DFT results

When Cl substituting for Se (site 2 of 4) in WSSe in P3m1 (1 in 12) is calculated with PBE+D3(BJ), the a is 3.201 Å, the cell length c is 24.86 Å, the avg. dopant–NN distance (3 neighbors) is 2.485 Å and the per-atom volume change ΔV/V_0 is -0.882 %.